WC-type ZrSe (P-6m2) by OFR2 -> volume 20 Å³ per atom
Be2CdZnSe4 (P3m1) by r2SCAN -> ρ 4.988 g/cm3, mean nearest-neighbour distance 2.333 Å, unit-cell parameter a 3.878 Å, unit-cell edge length c 13.08 Å, avg. NN distance at the Se site (4 neighbors) 2.409 Å
cubic AgTa3 (Pm-3n) by PBEsol -> calculated band gap 0.0 eV
tetragonal Pb2Mn (I4/mcm) by r2SCAN -> DOS within ~0.2 eV of EF 0.517 states/eV per atom, maximum atom-resolved spin moment 4.198 Bohr magnetons